DFT results

At the r2SCAN+rVV10 level, trigonal HfBBi (P-3m1) shows a ΔHf of -0.6 eV per atom. At the DFT (r2SCAN) level, tetragonal lithium orthophosphate (Li3PO4) (I-42m) shows a total magnetic moment per atom of 0.0 μB per atom. At the DFT (r2SCAN) level, NiPtSi (P-62m) (no spin) shows a density of 11.91 g/cc, a cohesive energy per atom of 5.57 eV per atom and a D(EF) of 0.205 per eV per atom. According to DFT (r2SCAN), cubic TiRhGe (F-43m) has a cell volume per atom of 17 Å^3/atom. At the DFT (r2SCAN) level, tetragonal MgCo6P4 (I4/mmm) shows a ΔHf of -0.5 eV per atom. According to DFT (r2SCAN), MgZrCu2 (P4/mmm) (no spin) has a bulk modulus B of 102 GPa. At the DFT (PBE) level, cubic dicobalt silicide (Co2Si) (Fm-3m) shows a total magnetic moment per atom of 0.2 μB per atom. According to DFT (r2SCAN), PuNi3-type YNi3 has a total magnetic moment per atom of 0.2 μB per atom. Experimentally, it has a saturation moment per atom of 0.03 μB (magnetic measurement). At the the RPA on formation and cohesion (on PBE's orbitals) level, cubic MgNiH3 (Pm-3m) shows an energy of formation from the elements within the RPA of -0.09 eV per atom and a cohesive energy in the random-phase approximation of 2.57 eV per atom. At the DFT (r2SCAN) level, hexagonal ZnMn2N2 (P6_3/mmc) shows a cell volume per atom of 12 Å^3/atom. According to DFT (PBE), tetragonal Li2SrGeS4 (I-42m) has a total magnetic moment per atom of 0.0 μB per atom. At the PET-MAD level, trigonal Zr15O2 (P-3) (temperature: 1200) shows a linear thermal expansivity α averaged over 300–1200 K in MD with a foundation potential of 8.3 ×10⁻⁶ K⁻¹. According to DFT (r2SCAN), hexagonal MoNiAs (P-62m) has a total magnetic moment per atom of 0.0 μB per atom. At the DFT (r2SCAN) level, orthorhombic KNiPt4Si3 (Cmcm) shows a density of 10.59 g/cc, a cohesive energy per atom of 5.35 eV per atom and a D(EF) of 0.32 per eV per atom. At the hybrid DFT (HSE06) level, BiAs3 (R-3m) shows a theoretical VBM–CBM gap of 0.0 eV. At the a learned potential, on a structure that the potential relaxed and DFT didn't level, monoclinic SrCo2NbO6 (C2) shows a MLIP-relaxed volume (no DFT relaxation) of 13.25 Å^3/atom, a MLIP formation energy (MLIP-relaxed structure, no DFT relaxation) of -2.238 eV per atom and a MLP-predicted formation energy with respect to competing phases for a structure relaxed by the MLP only, without DFT of 150 meV/atom.